- cubic Sn6HgAs2 (Fd-3m): r²SCAN E_f 0.03 eV/atom
- 4H-MnSrO3 (P63/mmc): r²SCAN E_f -2.64 eV/atom
- tetragonal Be2CuPt (P4/mmm): r²SCAN E_f -0.44 eV/atom
- orthorhombic Ta2O5 (Cmmm): r²SCAN+rVV10 E_f -3.06 eV/atom [lab value: Ta2O5 (β, orthorhombic): formation enthalpy -2045.3 kJ/mol]